First-principles data

a-Cu75Zr25 | r2SCAN (remark: a learned potential made the glass; some cells are partly ordered) | specific electrical resistance at 300 K (Kubo-Greenwood) 163 μΩ·cm
amorphous Zn73Hf20Ga7 oxide | r2SCAN+rVV10 (remark: a learned potential made the glass; this method failed its lab check; its conductivities tend to be low) | kAF (T = 300 K) 0.719 W/m·K | thermal diffusivity coefficient at 300 K 0.276 mm²/s
melt-quenched amorphous 40.8Al2O3-29.6MgO-29.6TiO2 (mol%) | r2SCAN+rVV10 (remark: a learned potential made the glass) | k_min(300 K) in the Cahill-Pohl model 1.3 W/m·K | high-temperature k_min from the Cahill model 1.7 W/m·K | longitudinal wave velocity 7.24 km s⁻¹ | transverse sound velocity 3.86 km s⁻¹
a-Co58B28W9Ta5 | r2SCAN (remark: a learned potential made the glass; this method failed its lab check) | vibrational thermal conductivity κ_vib (300 K) 0.65 W/m·K
melt-quenched amorphous 73.3Al2O3-17.1La2O3-9.5SiO2 (mol%) | r2SCAN+rVV10 (remark: a learned potential made the glass) | average Born effective charge of Al 2.72 e | average Born effective charge of La 3.91 e | average Born effective charge of O -1.93 e | average Born effective charge of Si 3.16 e
amorphous Si84B16 oxynitride with 74% N | r2SCAN with HSE06's shift (remark: a learned potential made the glass) | calculated band gap energy by the Tauc method 4.373 eV | refractive index at 633 nm 1.907
amorphous Ga29As21Ge11Se39 | r2SCAN with HSE06's shift (remark: a learned potential made the glass; this method failed a lab check: Tauc gap, between like materials) | calculated band gap energy by the Tauc method 1.398 eV
melt-quenched amorphous 44.4ZnO·38.6SnO2·17In2O3 | r2SCAN+rVV10 (remark: a learned potential made the glass; this method failed its lab check; its conductivities tend to be low) | kAF (T = 300 K) 0.802 W/m·K | thermal diffusivity coefficient at 300 K 0.311 mm²/s
melt-quenched amorphous 50La2O3-37Nb2O5-13Ta2O5 (mol%) | r2SCAN+rVV10 (remark: a learned potential made the glass) | optical dielectric constant 4.34 | static dielectric constant 23.7
melt-quenched amorphous Hf18.18Si18.18N18.18O45.45, Si(O) | HSE06 (remark: this method missed its lab check in oxides; a learned potential made the glass; often inside a band) | SD of vertical charge transition level from E_VBM across defect sites (q: -1 → -2) 0.25 eV
amorphous Al55Hf40Sr5 oxide | r2SCAN+rVV10 (remark: a learned potential made the glass) | gravimetric density 6.167 g/cc | Young's modulus of elasticity 143.744 GPa | average cation coordination number 5.378 | average bond length 2.001 angstrom | energy of formation ΔEf -3.441 eV/atom
amorphous Zn41Ga32In27 oxide | r2SCAN+rVV10 (remark: a learned potential made the glass) | vibrational specific heat (harmonic, T = 500 K) 0.513 J/g·K | vibrational specific heat (harmonic, T = 600 K) 0.528 J/g·K